{"formula": "bare (110)-oriented Mo", "case": "band of the in-plane vibration of H bonded to three Mo (mixed with the up-and-down vibration of H bonded to three Mo; 2 modes per cell) at the reacting site after the step NH2* → NH* + H* (earlier: NH2 is adsorbed alone), lateral cell size 1.1 nm²", "xc": "r²SCAN+rVV10", "remark": "not checked against measurements; the product may have lower forms", "infrared intensity (per cell, field normal to the surface) [km/mol]": 0.2}
{"formula": "gas-phase dissociation LaPhCl2⁺ (rearranged) → LaPhCl⁺ + Cl", "xc": "ωB97M-V//ωB97X-D3(BJ)", "remark": "not checked against measurements", "dissociation energy at 0 K [eV]": 3.15}